We ran DFT-r2SCAN on the (In_Hf–S_O) defect complex in baddeleyite-type hafnium(IV) oxide (charge state -1, at the O site coordinated by 3 Hf at 2.04–2.14 Å) (remark: such values missed their lab check) and found that its initial-state chemical shift of the oxygen 1s binding energy for one atom 3.4 Å from the centre of the defect, referenced to the perfect lattice is -0.12 eV, its O 1s binding-energy shift from the defect-free crystal in the initial-state approximation (average of 2 atoms 3.5 Å from the defect center) is -0.30 eV, its initial-state O 1s core-level binding-energy shift relative to the perfect crystal (single atom 3.8 Å from the defect center, lower value of the 2 inequivalent sites at that distance) is -0.23 eV, its initial-state O 1s core-level binding energy shift relative to the pristine crystal for an atom 3.8 Å from the defect center (higher value of 2 inequivalent site types at that distance) is -0.17 eV, its initial-state chemical shift of the oxygen 1s binding energy for one atom 4.5 Å from the centre of the defect, referenced to the perfect lattice is -0.32 eV and its initial-state chemical shift of the oxygen 1s binding energy for one atom 4.8 Å from the centre of the defect, referenced to the perfect lattice is -0.34 eV.